{"formula": "InSiTe2S", "sg": "C2", "xc": "rVV10", "bulk modulus [GPa]": 29}
{"formula": "MgZr₂ScN", "sg": "P4/mmm", "xc": "PET-OMat-S (machine-learned potential)", "bulk modulus [GPa]": 112}
{"formula": "MgCd3SeTeS2", "sg": "Amm2", "xc": "LDA", "bulk modulus [GPa]": 56}
{"formula": "AgPdCa", "sg": "Imma", "xc": "PBEsol", "bulk modulus [GPa]": 88}
{"formula": "TiAg₂CaS₄", "sg": "I-4", "xc": "MACE-MPA-0 (machine-learned potential)", "bulk modulus [GPa]": 45}
{"formula": "ScYLi₂I₈", "sg": "C2/m", "xc": "optB88-vdW", "bulk modulus [GPa]": 15}
{"formula": "CuScCaTe₃", "sg": "Cmcm", "xc": "PET-OMAD-S (machine-learned potential)", "bulk modulus [GPa]": 44}
{"formula": "AuCu₃N", "sg": "Pm-3m", "xc": "PET-OMAD-S (machine-learned potential)", "bulk modulus [GPa]": 166}